First-principles data

DFT (PBEsol) gives Cu randomly substituted for Al in monoclinic CuAl (space group C2/m, No. 12) (24% of Al sites, equivalent to 12.0 per 100 total lattice sites) (remark: a cell changed shape, which a film might not allow) a typical distance from Al to the nearest Al of 2.84 Å, a typical distance from Al to the nearest Cu of 2.43 Å and a typical distance from Cu to the nearest Cu of 2.47 Å. DFT (PBEsol) gives randomly distributed Al vacancies in cubic NiAl (space group Pm-3m, No. 221) (24% of Al sites, equivalent to 11.8 per 100 total lattice sites) (remark: many defects may have changed form on relaxing; not fully relaxed) a typical distance from Al to the nearest Al of 2.72 Å, a typical distance from Al to the nearest Ni of 2.39 Å and a typical distance from Ni to the nearest Ni of 2.63 Å. DFT (PBEsol) predicts that randomly placed Al vacancies in PtAl (space group P213) (6.2 per 100 lattice sites, or 12% of the Al sites) has a typical distance from Al to the nearest Al of 2.94 Å, a typical distance from Al to the nearest Pt of 2.54 Å and a typical distance from Pt to the nearest Pt of 2.93 Å. DFT (PBEsol) gives randomly placed Al atoms on Ti sites in Ti (space group P63/mmc) (3.1 per 100 lattice sites) a typical distance from Al to the nearest Al of 3.98 Å, a typical distance from Al to the nearest Ti of 2.81 Å and a typical distance from Ti to the nearest Ti of 2.82 Å. DFT (PBEsol) gives Mo randomly substituted for Al in cubic Mo3Al (space group Pm-3n, No. 223) (25% of Al sites, equivalent to 6.2 per 100 total lattice sites) a typical distance from Al to the nearest Al of 4.24 Å, a typical distance from Al to the nearest Mo of 2.74 Å and a typical distance from Mo to the nearest Mo of 2.46 Å. DFT (PBEsol) predicts that Ti randomly substituted for Al in hexagonal Ti3Al (space group P63/mmc, No. 194) (25% of Al sites, equivalent to 6.2 per 100 total lattice sites) has a typical distance from Al to the nearest Al of 4.01 Å, a typical distance from Al to the nearest Ti of 2.81 Å and a typical distance from Ti to the nearest Ti of 2.80 Å. DFT (PBEsol) predicts that randomly placed Al atoms on W sites in W2N (space group I41/amd) (6.2 per 100 lattice sites, or 9% of the W sites) has a typical distance from Al to the nearest Al of 3.28 Å, a typical distance from Al to the nearest N of 2.01 Å, a typical distance from Al to the nearest W of 2.68 Å, a typical distance from N to the nearest N of 2.82 Å, a typical distance from N to the nearest W of 2.09 Å and a typical distance from W to the nearest W of 2.70 Å. DFT (PBEsol) gives a-IrAl (from a melt-quench simulation) (remark: a learned potential made the glass) a typical distance from Al to the nearest Al of 2.71 Å, a typical distance from Al to the nearest Ir of 2.47 Å and a typical distance from Ir to the nearest Ir of 2.71 Å. DFT (PBEsol) predicts that Cu randomly substituted for Al in orthorhombic Cu3Al (space group Pmmn, No. 59) (25% of Al sites, equivalent to 6.2 per 100 total lattice sites) has a typical distance from Al to the nearest Al of 3.61 Å, a typical distance from Al to the nearest Cu of 2.55 Å and a typical distance from Cu to the nearest Cu of 2.53 Å. DFT (PBEsol) predicts that randomly distributed Al vacancies in orthorhombic Ni5Al3 (space group Cmmm, No. 65) (17% of Al sites, equivalent to 6.2 per 100 total lattice sites) has a typical distance from Al to the nearest Al of 2.75 Å, a typical distance from Al to the nearest Ni of 2.39 Å and a typical distance from Ni to the nearest Ni of 2.44 Å. DFT (PBEsol) gives a-Cu80Al20 (from a melt-quench simulation) (remark: one sample is partly crystalline; a learned potential made the glass) a typical distance from Al to the nearest Al of 2.84 Å, a typical distance from Al to the nearest Cu of 2.42 Å and a typical distance from Cu to the nearest Cu of 2.41 Å. DFT (PBEsol) predicts that Al randomly substituted for Ru in hexagonal Ru (space group P63/mmc, No. 194) (c = 3.1/100 per lattice site) has a typical distance from Al to the nearest Al of 3.71 Å, a typical distance from Al to the nearest Ru of 2.64 Å and a typical distance from Ru to the nearest Ru of 2.61 Å.